Task: estimate the harmonic transition-state theory on RPBE//rev-vdW-DF2 result for SiHCl₃* → SiCl₃* + H* on Co-precovered Co/Si-terminated CoSi(100) (20.5 Co/nm²) (simulation cell of 1.17 nm² in the surface plane) (remark: the path may rise further; only an estimate, as no saddle converged; may be too fast, as any rise to the separated fragments isn't counted; further bonds break past the saddle).
Answer: log10 of the reaction probability per gas-surface collision at 300 °C -15.3